the RPA on the bulk modulus (on r2SCAN's orbitals) run on Y2PdSn (P21/m) finished: B0 (RPA) = 82.5 GPa